Compound  Space group  System  Method  Ionization energy [eV]
1T-PtSe2  P-3m1  sheet, 1 layer  r²SCAN  6.0
Hf4ZrS8Te2  -  sheet  WC  5.2
(11-20)-oriented TlScGeCl6 surface  P312  6.7 Å thick  HSE  7.7
(010)-oriented Ga3NAsSb surface  Cm  3.8 Å thick  GGA-PBEsol  5.3
(11-20)-oriented HgCaBr2 surface  R-3m  8.3 Å thick  r²SCAN+SOC  5.6
(110)-oriented ZnBeS2 surface  I-42d  3.6 Å thick  LDA  6.7
CdPSe2S  -  sheet  N12  5.6
(010)-oriented Zn2SrCs2Se4 surface  C2/m  8.4 Å thick  r²SCAN  4.2
GaAlSb2  Pca21  (110) surface, 10.6 Å film  optB88-vdW  4.4
TaMoReSe6  -  sheet  HSE  5.5
Bi4Sb2SeTe8  -  ultrathin sheet  PBEsol+D3(BJ)  5.2
(010)-oriented AlIn4PSb4 surface  Imm2  11.2 Å thick  r²SCAN+SOC  4.7